Simulation summary

With transition-state theory on r2SCAN+rVV10, we obtain for RuO4 adsorbed on a full inhibitor layer of octylphosphonic acid (bound by OctPO3H2 → PC8H18O3* + ½ H2; 5.7 per nm²) on bare Ru(0001) (1.57 nm² cell, gas at 10 Pa) (remark: not checked against measurements; with estimated vibrations) a log10 θ_mol,eq (fractional, non-reactive) at 250 °C of -3.2.

With transition-state theory on ωB97M-V//r2SCAN+rVV10, we obtain for tricarbonyl(trimethylenemethane)ruthenium adsorbed on a full inhibitor layer of aniline (bound by aniline → C6H6N* + H*; 1.7 per nm²), less one molecule per cell, on pristine amorphous HfO2 (at a gas pressure of 10 Pa, in a 1.19 nm² simulation cell) (remark: not checked against measurements; one patch of a glass that a learned potential made; the reference layer relaxed to a lower form; with estimated vibrations) a log10 θ_mol,eq (fractional, non-reactive) at 250 °C of -3.3.

With transition-state theory on rev-vdW-DF2//r2SCAN+rVV10, we obtain for tetrakis(dimethylamido)hafnium adsorbed on a full inhibitor layer of aniline (bound by aniline → C6H6N* + ½ H2; 3.5 per nm²) on W(110)-(2×1)-O (0.5 ML, threefold hollow sites) (at a gas pressure of 10 Pa, in a 1.70 nm² simulation cell) (remark: not checked against measurements; with estimated vibrations) a log10 θ_mol,eq (fractional, non-reactive) at 250 °C of -11.0.

Calculations on Mo(C6H6)2 adsorbed on amorphous TiO2 with 4.1 OH/nm² (at a gas pressure of 10 Pa, in a 1.46 nm² simulation cell) with transition-state theory on rev-vdW-DF2//r2SCAN+rVV10 (remark: not checked against measurements; a structure isn't fully relaxed; an electron probably moves on adsorption; one patch of a glass that a learned potential made; the adsorbed molecule is an ion) yield a log10 θ_mol,eq (fractional, non-reactive) at 250 °C of -2.2.

Calculations on RuO4 adsorbed on a full inhibitor layer of benzaldehyde (bound by benzaldehyde → benzaldehyde*; 2.2 per nm²) on bare TiN(100) slab (at a gas pressure of 10 Pa, in a 1.78 nm² simulation cell) with transition-state theory on optB88-vdW//r2SCAN+rVV10 (remark: not checked against measurements; its electronic state is in doubt; with estimated vibrations) yield a log10 θ_mol,eq (fractional, non-reactive) at 250 °C of 0.0.

Calculations on dicarbonyl(methylcyclopentadienyl)(nitrosyl)molybdenum adsorbed on a full inhibitor layer of acetic acid (bound by AcOH + OH* → C2H3O2* + H2O; 3.4 per nm²) on amorphous SiO2 with 4.1 OH/nm² (at a gas pressure of 10 Pa, in a 1.45 nm² simulation cell) with transition-state theory on r2SCAN+rVV10 (remark: not checked against measurements; one patch of a glass that a learned potential made; the slab has a lower form; with estimated vibrations) yield a log10 θ_mol,eq (fractional, non-reactive) at 250 °C of -7.8.

With transition-state theory on rev-vdW-DF2//r2SCAN+rVV10, we obtain for H2O adsorbed on a full inhibitor layer of butanoic acid (bound by nPrCOOH + NH2* → C4H7O2* + NH3; 4.3 per nm²) on amorphous Si3N4 with 4.3 NH2 and 4.3 NH per nm² (1.16 nm² cell, gas at 10 Pa) (remark: r2SCAN+rVV10 missed its lab check on layers' densities and losses; one patch of a glass that a learned potential made; the slab has a lower form) a log10 θ_mol,eq (fractional, non-reactive) at 250 °C of -6.4.

Calculations on bis(ethylcyclopentadienyl)ruthenium adsorbed on a full inhibitor layer of 1,3-diisopropylimidazol-2-ylidene (bound by IiPr → IiPr*; 1.3 per nm²) on bare Cu(111) (1.48 nm² cell, gas at 10 Pa) with transition-state theory on rev-vdW-DF2//r2SCAN+rVV10 (remark: not checked against measurements; with estimated vibrations) yield a log10 θ_mol,eq (fractional, non-reactive) at 250 °C of -8.7.

With transition-state theory on HSE06-D3(BJ)//r2SCAN+rVV10, we obtain for MoO2Cl2 adsorbed on Si(100)-(2×1), with one NH2 and one H on each dimer, and every NH2 on the same side of the row (1.18 nm² cell, gas at 10 Pa) (remark: not checked against measurements) a log10 θ_mol,eq (fractional, non-reactive) at 250 °C of -3.0.

With transition-state theory on rev-vdW-DF2//r2SCAN+rVV10, we obtain for H2 adsorbed on amorphous WO3 with 4.1 OH per nm² (a model of tungsten's native oxide), carrying the product of MoO2(acac)2 → MoO2(acac)* + acac* (at a gas pressure of 10 Pa, in a 1.46 nm² simulation cell) (remark: not checked against measurements; one patch of a glass that a learned potential made; the precursor's own reaction is doubtful) a log10 θ_mol,eq (fractional, non-reactive) at 250 °C of -7.6.

Calculations on MoCl5 adsorbed on a full inhibitor layer of trimethoxy(phenyl)silane (bound by SiPh(OMe)3 + H* → SiC8H11O2* + CH4O; 1.8 per nm²) on amorphous Al2O3 with 7.2 OH/nm² (at a gas pressure of 10 Pa, in a 1.11 nm² simulation cell) with transition-state theory on rev-vdW-DF2//r2SCAN+rVV10 (remark: not checked against measurements; one patch of a glass that a learned potential made; the slab has a lower form; with estimated vibrations) yield a log10 θ_mol,eq (fractional, non-reactive) at 400 °C of -8.3.

With transition-state theory on HSE06-D3(BJ)//r2SCAN+rVV10, we obtain for H2 adsorbed on amorphous Ta2O5 with 4.7 OH per nm², carrying the product of O-H* + Mo(NMe2)4 → O-Mo(NMe2)3* + HNMe2 (with further changes of bonds) (at a gas pressure of 10 Pa, in a 1.27 nm² simulation cell) (remark: not checked against measurements; one patch of a glass that a learned potential made; the precursor's own reaction is doubtful; the slab has a lower form) a log10 θ_mol,eq (fractional, non-reactive) at 250 °C of -7.5.

With transition-state theory on r2SCAN+rVV10, we obtain for H2O adsorbed on a full inhibitor layer of butanethiol (bound by BuSH → C4H9S* + ½ H2; 5.4 per nm²) on bare (111) face of platinum (at a gas pressure of 10 Pa, in a 1.67 nm² simulation cell) (remark: this method missed its lab check on layers' densities and losses; the reference surface relaxed to a lower form) a log10 θ_mol,eq (fractional, non-reactive) at 250 °C of -9.0.

With transition-state theory on rev-vdW-DF2//r2SCAN+rVV10, we obtain for H2 adsorbed on AlN(0001), with NH2 on three in four of the top Al atoms and NH3 on the rest, carrying the product of N-H* + MoO2(acac)2 → N-MoO(OH)(acac)2* (1.00 nm² cell, gas at 10 Pa) (remark: not checked against measurements; the polar slab has an unscreened field; the precursor's own reaction is doubtful; the reference surface relaxed to a lower form) a log10 θ_mol,eq (fractional, non-reactive) at 250 °C of -7.7.

With transition-state theory on r2SCAN+rVV10, we obtain for MoCl5 adsorbed on a full inhibitor layer of 3-hexyne (bound by hexyne + H* → C6H11*; 2.8 per nm²), less one molecule per cell, on OH-terminated wz-CoO(0001), 5.7 bridge-bonded OH per nm², a model for cobalt's native oxide (at a gas pressure of 10 Pa, in a 1.40 nm² simulation cell) (remark: not checked against measurements; with estimated vibrations) a log10 θ_mol,eq (fractional, non-reactive) at 400 °C of 0.0.

With transition-state theory on r2SCAN+rVV10, we obtain for MoO2Cl2 adsorbed on a full inhibitor layer of hexanethiol (bound by HexSH → C6H13S* + ½ H2; 5.9 per nm²) on bare (110) face of molybdenum (at a gas pressure of 10 Pa, in a 1.54 nm² simulation cell) (remark: not checked against measurements; it binds more strongly between the inhibitors; with estimated vibrations) a log10 θ_mol,eq (fractional, non-reactive) at 400 °C of -8.2.

With transition-state theory on optB88-vdW//r2SCAN+rVV10, we obtain for H2O adsorbed on a full inhibitor layer of acetic acid (bound by AcOH + OH* → C2H3O2* + H2O; 4.1 per nm²) on amorphous MoO3 with 4.1 OH/nm² (model of the native oxide on Mo) (at a gas pressure of 10 Pa, in a 1.46 nm² simulation cell) (remark: r2SCAN+rVV10 missed its lab check on layers' densities and losses; one patch of a glass that a learned potential made) a log10 θ_mol,eq (fractional, non-reactive) at 250 °C of -7.3.

With transition-state theory on optB88-vdW//r2SCAN+rVV10, we obtain for tetrakis(dimethylamido)hafnium adsorbed on a full inhibitor layer of butanethiol (bound by BuSH → C4H9S* + H*; 4.4 per nm²), less one molecule per cell, on bare NiSi(010), in the setting Pnma, whose b is the shortest axis (1.13 nm² cell, gas at 10 Pa) (remark: not checked against measurements; crowded by its periodic images; the reference layer relaxed to a lower form; the slab has a lower form; with estimated vibrations) a log10 θ_mol,eq (fractional, non-reactive) at 250 °C of -7.8.

Calculations on tetrakis(dimethylamido)hafnium adsorbed on hydroxylated hexagonal La2O3(0001), with 10.0 OH per nm² (1.20 nm² cell, gas at 10 Pa) with transition-state theory on HSE06-D3(BJ)//r2SCAN+rVV10 (remark: not checked against measurements; includes a rearrangement of the surface; the slab has a lower form; the surface has many forms, and lower ones may exist) yield a log10 θ_mol,eq (fractional, non-reactive) at 250 °C of -0.3.

With transition-state theory on r2SCAN+rVV10, we obtain for H2O adsorbed on a full inhibitor layer of 3-hexyne (bound by hexyne → C6H9* + H*; 2.6 per nm²) on clean C54-TiSi2(001) surface (at a gas pressure of 10 Pa, in a 1.57 nm² simulation cell) (remark: this method missed its lab check on layers' densities and losses; the slab has a lower form) a log10 θ_mol,eq (fractional, non-reactive) at 250 °C of -8.6.